Simulation summary

Crystal; Symmetry; Case; observed; Theory; Remark; Result
MoReSe4; P-6m2; at 3 GPa; -; SCAN; -; density of states within about 0.2 eV of the Fermi energy 0.437 states/eV per atom
Co₄GeP; P-6m2, no. 187; -; -; RPBE; -; density of states within about 0.2 eV of the Fermi energy 0.890 states/eV per atom
γ-Ni; -; -; shear modulus = 77 GPa, Young's modulus = 207 GPa, C11 = 247 GPa (fcc, 300 K); DFT (LDA); -; "density of states within about 0.2 eV of the Fermi energy 1.602 states/eV per atom; Fermi-surface average of vF 2.987 10⁵ m/s; spin polarization around the Fermi energy -79.76 %; G_VRH 113.2 GPa; Young's modulus (Voigt–Reuss–Hill average) 296.4 GPa; C11 352.1 GPa"
YReOs₂Si₂; Cmmm, no. 65; -; -; r²SCAN+rVV10; -; density of states within about 0.2 eV of the Fermi energy 0.659 states/eV per atom
TiTaGe₂; Cmmm, no. 65; at 5 GPa; -; DFT-r2SCAN; -; density of states within about 0.2 eV of the Fermi energy 0.507 states/eV per atom
Ag2PbSnS4; C2/m; -0.8% uniaxial strain along [100]; -; DFT-PBEsol; -; "density of states within about 0.2 eV of the Fermi energy 0.216 states/eV per atom; strain energy 0.262 meV per atom; uniaxial stress σ (positive in tension) -0.479 GPa"
AgIn; P-3m1, no. 164; -; -; r²SCAN+SOC; doubtful: the k-mesh, or the interpolation on it, may be too coarse; "density of states within about 0.2 eV of the Fermi energy 0.378 states/eV per atom; Fermi-surface average of vF 9.070 10⁵ m/s"
AgCu2Al; F-43m; -; -; r²SCAN+rVV10; -; "density of states within about 0.2 eV of the Fermi energy 0.254 states/eV per atom; Fermi-surface average of vF 12.90 10⁵ m/s"